First-principles data

With r2SCAN, we obtain for a cadmium-on-calcium substitution (CdCa) in tetragonal CaFeCoC2 (I-4m2) (1/5 substitution) an a-axis length of 3.404 Å, a cell parameter along the c axis of 9.835 Å, an average of the 22 shortest interatomic distances from the doping site of 3.051 Å and a volumetric strain based on volume per atom of -0.910 %. With r2SCAN, we obtain for a neutral vanadium vacancy (Vac_V) in monoclinic MgVSiO5 (Cc) (supercell size: 32 atoms) a net spin magnetic moment per cell of 1 μ_B. Calculations on LiCu2TaSeS3 (Cm) with PBEsol yield an effective mass of electrons of 1.03 m_e. With HSE06, we obtain for a phosphorus-on-sulfur substitution (PS) (site 3 of 3) in monoclinic Sc6GeS5 (C2/m) (1/20 substitution) a density of states N(E) averaged over approximately EF ± 0.4 eV of 0.349 states/eV per atom. Calculations on tetragonal Ru2Rh2NiAl5 (P4mm) with PBEsol yield a density of states N(E) averaged over approximately EF ± 0.2 eV of 0.338 states/eV per atom, a G_VRH of 115.6 GPa, an E_Hill of 292.2 GPa, a c11 of 336.9 GPa, a c12 of 143.1 GPa and a c13 of 132.9 GPa. With PBEsol, we obtain for a (110)-oriented orthorhombic TiVO4 surface (Pmma) (5.3 Å thick film) a net magnetic moment μ of 0.2 μ_B/atom. Calculations on rhombohedral BaCaBiBr (R-3m) with optB88-vdW (remark: doubtful: it includes the strain energy of another functional's geometry) yield a formation energy from the elements of -1.6 eV per atom. With r²SCAN+SOC, we obtain for a (001)-oriented tetragonal Nb4O5 surface (P4_2/nmc) (4.8 Å thick film) a density of states N(E) averaged over approximately EF ± 0.2 eV of 0.518 states/eV per atom. Calculations on a (010)-oriented monoclinic Ba2ThAg2Se5 surface (C2/m) (6.5 Å thick film) with MS1 yield an ionization potential of 4.3 eV. Calculations on the neutral nitrogen interstitial (N_i) in monoclinic Pt2Cu3 (Pm) (supercell size: 30 atoms) with r2SCAN yield a maximum host-atom displacement of 0.157 Å. With PBEsol+DMFT, we obtain for a chromium-on-tungsten substitution (CrW) in trigonal WTi2SiC4 (P3m1) (1/4 substitution) a largest local d moment surviving at long times in the paramagnet of 2.099 μ_B and an instantaneous d-shell moment (maximum over sites) of 2.612 μ_B. Calculations on the (010) surface of AlNbO4 (C2/c) (10.1 Å film) with r²SCAN+rVV10 yield a surface formation energy of 2.0 J m-2.